DFT results

| crystal | symmetry | system | method | result |
|---|---|---|---|---|
| Mg9In2Sn | P4/mmm, no. 123 | Cd atom occupying a Mg lattice site (site 1 of 4), 1 out of 36 | PBEsol | substitution energy E_sub 0.13 eV |
| Zr4CoNi3 | Pmm2, no. 25 | - | r2SCAN | average DOS within approximately ±0.4 eV of the Fermi level 0.718 states/eV per atom |